Computed values

- Gd2CrO6 (gadolinium chromium oxide) (I-42m, No. 121), with the lattice vectors of Gd2MoO6: GGA-PBEsol mean NN distance 1.953 angstrom, average of the 4 shortest interatomic distances from the Cr site 1.653 angstrom
- RuWMoO8 (ruthenium tungsten molybdenum oxide) (Cm, No. 8), +1.5% (100) biaxial strain, out-of-plane dimension fixed: GGA-PBEsol mean NN distance 1.864 angstrom, minimum first-shell distance around W 1.775 angstrom, longest center-to-vertex distance in the W coordination polyhedron 2.073 angstrom
- Sc8Te3Se9 (C2), +4.5% biaxial strain in the (010) plane, other dimensions held: HSE mean NN distance 2.729 angstrom, minimum first-shell distance around Te 2.888 angstrom, longest center-to-vertex distance in the Te coordination polyhedron 3.021 angstrom
- Pb2Cd2S3Se (R3m, No. 160), with the lattice vectors of Pb2Zn2S3Se: GGA-PBEsol mean NN distance 2.708 angstrom, average of the 6 shortest interatomic distances from the Cd site 2.669 angstrom
- Ba3Sc4O9 (R-3), -3% biaxial strain in the (0001) plane, other dimensions held: GGA-PBEsol mean NN distance 2.147 angstrom, minimum first-shell distance around Sc 2.017 angstrom, longest center-to-vertex distance in the Sc coordination polyhedron 2.181 angstrom
- Au5Ag4Bi intermetallic (P3m1, No. 156), with the lattice vectors of Au5In4Bi: r²SCAN mean NN distance 2.829 angstrom, average distance from the Ag site to the atoms in its nearest-neighbour shell 3.044 angstrom
- ScInSi2 (P-3m1), on the lattice of ScAlSi2: r²SCAN mean NN distance 2.543 angstrom, average of the 4 shortest interatomic distances from the In site 2.645 angstrom
- SrCu2O2 (strontium copper oxide) (I41/amd, No. 141), +1.5% (110) biaxial strain, out-of-plane dimension fixed: HSE mean NN distance 1.986 angstrom, minimum first-shell distance around Sr 2.508 angstrom, longest center-to-vertex distance in the Sr coordination polyhedron 2.770 angstrom